DFT results

Task: estimate the transition-state theory on ωB97M-V//r2SCAN+rVV10 (no better than guessing on published processes) result for the initial uptake of tetrakis(dimethylamido)molybdenum with no inhibitor on amorphous Si3N4 with 4.3 NH2 and 4.3 NH per 100 Å² versus amorphous SiO2 with 4.1 OH per 100 Å² (precursor at 10 Pa) (remark: r2SCAN+rVV10 missed its lab check on sticking probabilities; first steps on ideal surfaces, not a film's selectivity; one patch of a glass that a learned potential made; the reference surface relaxed to a lower form; the slab has a lower form; this approach missed its lab check on selectivity; uptake on SiO2 may be too high).
Answer: lg of the rate of uptake on Si3N4 divided by the rate of uptake on SiO2, T = 150 °C -5.0, lg of the rate of uptake on Si3N4 divided by the rate of uptake on SiO2, T = 250 °C -5.3 and lg of the rate of uptake on Si3N4 divided by the rate of uptake on SiO2, T = 350 °C -5.5